{"formula": "Ge dangling bond with three Ge back-bonds in the presence of added F, near the nitrided GeO2/Ge(001) interface", "case": "z = 0.9 Å into Ge, with z = 0 at interface 2", "xc": "TASK", "remark": "one site in one model; shallow levels aren't counted; a lower structure may be missing", "stable charge state throughout the Ge band gap [e]": 0.00}
{"formula": "Ge_3≡Ge• + Cl near the SiO2/Ge(001) interface", "case": "z = 1.0 Å into Ge, with z = 0 at interface 2", "xc": "r2SCAN", "remark": "one site in one model; shallow levels aren't counted; a lower structure may be missing", "stable charge state throughout the Ge band gap [e]": 0.00}
{"formula": "near-interface O vacancy in HfO2/Ge(001)", "case": "1.2 Å into the amorphous HfO2 from interface 1, the upper (001) face of Ge against HfO2, at a site bonded to 1 Ge + 1 Hf", "xc": "HSE06", "remark": "one site in one model; shallow levels aren't counted; includes a wider rearrangement of the stack; the defect moves or rebonds away from this site; a lower structure may be missing", "stable charge state throughout the Ge band gap [e]": 2}